{"formula": "elementary step Mo(OH)Cl4* + * → MoCl4* + OH* on Mo(110)", "xc": "RPBE//rev-vdW-DF2", "activation energy from the adsorbed reactant [eV]": 0.30}
{"formula": "step Al(N(CH3)2)L* → AlL* + N(CH3)2* (L = N,N'-dimethylacetamidinate) on Al/Ni-terminated NiAl(110)", "case": "Me-amd: N,N'-dimethylacetamidinate", "xc": "optB88-vdW//rev-vdW-DF2", "remark": "the same calculation in rev-vdW-DF2 missed its lab check", "activation energy from the adsorbed reactant [eV]": 1.09}
{"formula": "the reaction TiCpNCl2* → TiNCl2* + (Cp)* on N/Ti-terminated TiN(100)", "xc": "r2SCAN+rVV10//rev-vdW-DF2", "remark": "the same calculation in rev-vdW-DF2 missed its lab check", "activation energy from the adsorbed reactant [eV]": 1.91}
{"formula": "reaction WH2(Cp)* → WH2* + (Cp)* on W(110)", "xc": "optB88-vdW//rev-vdW-DF2", "remark": "the same calculation in rev-vdW-DF2 missed its lab check; DFT didn't follow the whole path", "activation energy from the adsorbed reactant [eV]": 1.57}